melt-quenched amorphous InGaZnO<sub>4</sub> (quench rate 270 K/ps), In atom (bonded to 6 O; 3.90 Å from the defect) at interstitial H (charge -1; as H on metal; nearest metals Ga at 1.7 Å, Zn at 1.8 Å, Zn at 2.6 Å, In at 3.0 Å and Ga at 3.1 Å) / r²SCAN (remark: such values missed their lab check, which had only other elements; a learned potential made the glass; usually not the lowest form at this charge) / ¹¹⁵In C_Q: 193 MHz / η (EFG): 0.47